formula  theory  remark  result
decomposition of surface-bound Al(CH3)3F to surface-bound Al(CH3)3 and fluorine adatom on Mo(111)  rev-vdW-DF2  this method missed its lab check; the saddle is mainly another motion than the bond's breaking  activation energy from the adsorbed reactant 0.16 eV
decomposition of surface-bound CH3CH(CH3)CH2CH(CH3)CH3 to surface-bound CH3CH(CH3)CH2C(CH3)CH3 and hydrogen adatom on Ru(10-11)  optB88-vdW//rev-vdW-DF2  the same calculation in rev-vdW-DF2 missed its lab check  activation energy from the adsorbed reactant 0.74 eV; apparent activation energy relative to the gas-phase reactant -0.15 eV